BaSr₃Sb₂O(100) slab (I4mm), d_slab = 9.9 Å by BLYP+D3 (remark: doubtful: it includes the strain energy of another functional's geometry) => surface energy per unit area 0.90 J/m2
ScNiGa2 (Cmcm), (001) surface, 12.8 Å film by HSE => theoretical band gap Eg 0.00 eV
ZrNi₄In (F-43m), Au-for-Ni substitution (Au_{Ni}), site fraction 1/16 by GGA-PBEsol => substitution energy 0.48 eV
WMoS2Te2 (P21/m), I substituting for S (next to 3 W), 1 in 8 by HSE06+D3(BJ) => density of states within about 0.4 eV of the Fermi energy 0.247 states/eV per atom
Ba2YZrO6 (C2/m), S substituting for O (5-fold site), 1 in 18 by AM05 => density of states within about 0.4 eV of the Fermi energy 0.833 states/eV per atom
PtSn₂(010) slab (P2₁/c), d_slab = 6.6 Å by r²SCAN+SOC => WF 4.30 eV
Tl₂HfBr₂I₄ (C2/m) by PET-MAD-S 1.6 (machine-learned potential) (remark: without LO-TO splitting) => maximum zone-center phonon frequency (no LO-TO splitting) 198 1/cm
Sc4Au2CuGa (R-3m), (11-20) surface, 4.7 Å film by HSE => theoretical band gap Eg 0.00 eV
YbCuBi (P6₃mc) by rev-vdW-DF2 (remark: doubtful) => density of states within about 0.2 eV of the Fermi energy 0.079 states/eV per atom
HgCr2O4 (I41/amd) by r²SCAN => a-axis length 6.160 Å, cell parameter along the c axis 8.622 Å
InAlGaBP₄ (Pm) by GFN1-xTB (tight binding) => cell volume per atom 20.3 Å3/atom
Mn5Ni (P-62m), (10-10) surface, 3.7 Å film by GGA-PBEsol => surface energy per unit area 3.70 J/m2
In₂AuCoSb₂(11-20) slab (R-3m), d_slab = 6.7 Å by r²SCAN+rVV10 => density of states within about 0.2 eV of the Fermi energy 0.540 states/eV per atom
CdHg₆Te₇ (Cm) by HSE => theoretical energy gap between occupied and unoccupied states 0.042 eV
Ba₂PtPdGa₆(11-20) slab (R-3m), d_slab = 13.1 Å by HSE => WF 3.62 eV
AmOBr (P4/nmm), neutral Cu at an interstitial site (Cuᵢ), 24-atom supercell, referenced to the pure elements by r²SCAN => E_f 0.82 eV
Cs2PtF4Cl2 (I4/mmm), (100) surface, 13.9 Å film by HSE => theoretical band gap Eg 3.70 eV
CdBe₂SeS₂ (Cc) by MS0 => theoretical band gap Eg 3.21 eV
RhAlCl₆, Ni-for-Rh substitution (Ni_{Rh}) in a sheet, site fraction 1/4 by HSE => theoretical widest band gap in the vicinity of the Fermi level 2.925 eV, total magnetization of the cell 1 μB, maximum atom-resolved spin moment 1.431 μB
FrGaP (Immm), neutral Fr vacancy (V_{Fr}), 30-atom supercell, referenced to the pure elements by GGA-PBEsol => E_f 1.61 eV
Ti2AlN (P63/mmc), Sb substituting for Ti, 1 in 16 by r²SCAN => substitution energy 4.73 eV
YSc₃Ni₄ (R-3m) by HSE (remark: doubtful: it includes the strain energy of another functional's geometry) => heat of formation -0.46 eV/atom
CrNi₉Cu₂ (P4/mmm) by r²SCAN => density of states within about 0.4 eV of the Fermi energy 1.052 states/eV per atom, spin polarisation in the vicinity of the Fermi level -34.74 %, maximum atom-resolved spin moment 2.304 μB
Rh₄Pt₅Zn (P4/mmm) by GGA-PBEsol (remark: without LO-TO splitting) => maximum zone-center phonon frequency (no LO-TO splitting) 223 1/cm